First-principles data

At the transition-state theory on optB88-vdW//r2SCAN+rVV10 (no better than guessing on published processes) level, the initial uptake of bis(cyclopentadienyl)dihydridomolybdenum with no inhibitor on Cu2O(100) model of Cu native oxide with 5.6 bridging OH nm⁻² compared with amorphous SiO2 with 4.1 OH nm⁻² (gas-phase precursor at a pressure of 10 Pa) (remark: r2SCAN+rVV10 missed its lab check on sticking probabilities; first steps on ideal surfaces, not a film's selectivity; one patch of a glass that a learned potential made; the slab has a lower form; this approach missed its lab check on selectivity; uptake on SiO2 may be too high; uptake on oxidised Cu may be too low) shows an orders of magnitude in uptake-rate ratio, oxidized Cu over SiO2, at 350 °C of -8.0.